DFT results

1. TmSc3(BO3)4 (space group P-1, no. 2): r2SCAN effective hole mass 16° away from the [011] direction 2.2 m_e, hole effective mass at 15° from the normal to the bc plane 2.5 m_e, effective hole mass 10° away from the [01−1] direction 4.1 m_e
2. Hf10Ga6C (space group P-31m, no. 162): r2SCAN ε1 at 633 nm 2.8, imaginary part of the dielectric function at 633 nm 18
3. MgSiO3 post-perovskite: r²SCAN + spin-orbit coupling r2SCAN Eg w/ SOC 6.01 eV [expt.: MgSiO3 (enstatite, Pbca): band gap = 8.8 eV (300 K, normal-incidence specular reflectance)]
4. Cd2ZnAsI3 (space group Pm, no. 6): r²SCAN+rVV10 avg. Bader vol. (Cd) 23.6 Å^3, avg. Bader vol. (Zn) 17.1 Å^3, avg. Bader vol. (As) 32.4 Å^3, avg. Bader vol. (I) 49.4 Å^3
5. NbS3 (space group P21/m): r²SCAN+rVV10 perceptual lightness L* 68, colour parameter a* -1, yellowness (b*) 13, chroma C* 13
6. CsPTeSe3 (space group C2/m, no. 12): r²SCAN+rVV10 centre of gravity of the occupied Te 5p states with respect to the top of the valence band -2.73 eV, occupation n_4p per Se atom 4.5, centre of gravity of the occupied Se 4p states with respect to the top of the valence band -2.50 eV
7. Hf2Ti3Si4 (space group P2_1/c, no. 14): r2SCAN Im ε_inter at ħω = 3 eV 14, Im ε_inter at ħω = 5 eV 11
8. YSc2PuO8 (space group Cmmm, no. 65): r2SCAN hull distance 117 meV/atom, cohesion energy 6.43 eV atom⁻¹, mass per unit volume 5.76 g/cm^3, DFT+SOC formation energy -3.306 eV atom⁻¹
9. CaHfZn2 (space group P4/mmm, no. 123): r2SCAN absorption cross section per unit volume of a small sphere in water from 400 to 700 nm 18 μm²/μm³, absorption cross section per unit volume of a small sphere in water from 700 to 1350 nm 6.0 μm²/μm³
10. NH4Mg(HSO4)(SO4)·2H2O (space group P-1, no. 2): r²SCAN+rVV10 n-type DOS effective mass 0.53 m_e, conduction-band effective DOS at 300 K 9.6e+18 cm^-3, energy separation between the two lowest conduction bands 2.14 eV, hole mass 49 m_e, hole DOS mass mdh 16 m_e, valence band effective density of states Nv at 300 K 1.6e+21 cm^-3
11. C8H8Br2CoN4 (space group I4_122, no. 98): r²SCAN+rVV10 hull distance 223 meV/atom, cohesion energy 4.77 eV atom⁻¹, mass per unit volume 2.30 g/cm^3
12. Pd3BiAs (space group Immm): r2SCAN ε1 at 633 nm -7.2, imaginary part of the dielectric function at 633 nm 17
13. CuAlCr4Se8 (space group F-43m, no. 216): r2SCAN bulk elastic modulus 80 GPa
14. NiAgIn (space group Cmcm, no. 63): r2SCAN Im ε_inter at ħω = 3 eV 12, Im ε_inter at ħω = 5 eV 7.9
15. AsO2 (space group P2_1/m, no. 11): r²SCAN+rVV10 first-neighbor distance r(As–O) 1.66 Å
16. Cs3As2Br6Cl3 (space group P-3m1): r²SCAN+rVV10 first-neighbor distance r(As–Br) 2.49 Å, first-neighbor distance r(As–Cl) 2.72 Å, first-neighbor distance r(Cs–Cl) 3.60 Å